Simulation summary

Task: estimate the r2SCAN+rVV10 result for AuAgF5 in C2.
Answer: shear modulus μ 14 GPa and Young's modulus E 37 GPa

Q: What does r2SCAN give for CaSeO4 in C2/c?
A: The shear modulus μ is 75 GPa and the Young's modulus E is 185 GPa.

Q: What does r2SCAN+rVV10 give for Sb2B3N3TeI in P321?
A: The shear modulus μ is 29 GPa and the Young's modulus E is 73 GPa.

Task: estimate the r2SCAN result for SbO2 in Cc.
Answer: shear modulus μ 20 GPa and Young's modulus E 49 GPa